Compound	Space group	Theory	Result
NiPt5Ga2	Pbam	r2SCAN meta-GGA	modulus of the gallium nuclear quadrupole coupling e²Qq/h 9.45 MHz; maximum gallium nuclear quadrupole resonance (NQR) frequency 4.91 MHz
Ni$_2$CaAsP	I4mm	r2SCAN meta-GGA	modulus of the nickel nuclear quadrupole coupling e²Qq/h 6.94 MHz; maximum nickel nuclear quadrupole resonance (NQR) frequency 3.47 MHz; principal EFG component V$_{zz}$ at the As site 14.6 ×10²¹ V/m²; arsenic electric field gradient (EFG) asymmetry parameter 0.00; modulus of the arsenic nuclear quadrupole coupling e²Qq/h 110 MHz; maximum arsenic nuclear quadrupole resonance (NQR) frequency 54.8 MHz